First-principles data

We ran r²SCAN on FeNiSi [Pnma] (no spin) and found that its formation energy is -0.17 eV atom⁻¹. When monoclinic Ti2SnO6 [P21/c] is calculated with r2SCAN+rVV10, the formation energy is -2.89 eV atom⁻¹. When CaIr3 [P-3m1] is calculated with r²SCAN, the formation energy is -0.35 eV atom⁻¹. We ran r²SCAN on tetragonal Lu2Zn2O5 [P42/m] and found that its formation energy is -2.73 eV atom⁻¹. We ran HSE on Ba2AlSi2O7Cl [P4bm] and found that its formation energy is -3.03 eV atom⁻¹. When monoclinic Ir2VO7 [P21/c] is calculated with r2SCAN+rVV10, the formation energy is -1.44 eV atom⁻¹. When orthorhombic TlGeSe3 [Pbca] is calculated with r²SCAN, the formation energy is -0.35 eV atom⁻¹. When monoclinic Cu2IrO4 [P21] is calculated with r²SCAN, the formation energy is -0.78 eV atom⁻¹. When monoclinic Cr3O5 [C2/c] is calculated with HSE, the formation energy is -2.16 eV atom⁻¹. When MoMnC [P21/c] is calculated with r²SCAN, the formation energy is -0.10 eV atom⁻¹. When Fe4SnSe3S2 [P1] is calculated with r2SCAN+rVV10, the formation energy is -0.44 eV atom⁻¹. We ran r²SCAN on tetragonal AgHgF2 [I4/mmm] and found that its formation energy is -1.22 eV atom⁻¹. We ran r²SCAN on tetragonal La2CoTiAsN3 [P4/nmm] and found that its formation energy is -1.48 eV atom⁻¹. We ran r²SCAN on triclinic FeNb5O14 [P-1] and found that its formation energy is -2.70 eV atom⁻¹. We ran r2SCAN+U on monoclinic La2VO5 [P21/m] and found that its formation energy is -3.42 eV atom⁻¹. When GeTaS4 [Amm2] is calculated with r2SCAN+rVV10, the formation energy is -0.77 eV atom⁻¹. We ran r²SCAN on Li2Ba2Mn6P4OSe2 [I4/mmm] and found that its formation energy is -1.18 eV atom⁻¹. We ran r²SCAN on triclinic SrW5Ge3 [P-1] and found that its formation energy is -0.08 eV atom⁻¹. When orthorhombic Zn3CoTe5 [Pmn21] is calculated with r2SCAN+rVV10, the formation energy is -0.37 eV atom⁻¹. We ran r2SCAN+rVV10 on orthorhombic Cu2Se3 [Pmn21] and found that its formation energy is -0.14 eV atom⁻¹. When tetragonal scheelite bismuth orthovanadate is calculated with r²SCAN, the formation energy is -2.12 eV atom⁻¹. We ran r²SCAN on orthorhombic Lu2Fe4GeSiC2 [Amm2] and found that its formation energy is -0.41 eV atom⁻¹. We ran r²SCAN on triclinic Sr7Ta4V2O21 [P1] and found that its formation energy is -3.23 eV atom⁻¹. We ran r²SCAN on orthorhombic MgV [Pmmn] (spin polarization neglected) and found that its formation energy is 0.57 eV atom⁻¹. We ran r²SCAN on ScIn4N5 [Pm] and found that its formation energy is -0.44 eV atom⁻¹. We ran r²SCAN on rhombohedral La2VAl3 [R-3m] and found that its formation energy is -0.42 eV atom⁻¹. We ran r2SCAN+rVV10 on monoclinic Sc2SiSe5 [C2/m] and found that its formation energy is -1.39 eV atom⁻¹. When BeGe2P2 [P222] is calculated with r2SCAN+rVV10, the formation energy is -0.24 eV atom⁻¹. When LiMgSc5V2N8 [P31m] (no spin) is calculated with r²SCAN, the formation energy is -1.64 eV atom⁻¹. When orthorhombic Ca2Ru2O7 [Ima2] is calculated with r²SCAN, the formation energy is -1.98 eV atom⁻¹. We ran r2SCAN+rVV10 on triclinic Cu2Hg2SnSe4Cl2 [P1] (spin polarization neglected) and found that its formation energy is -0.39 eV atom⁻¹. We ran r2SCAN+rVV10 on orthorhombic ZnGaPO [Pca21] and found that its formation energy is -0.99 eV atom⁻¹.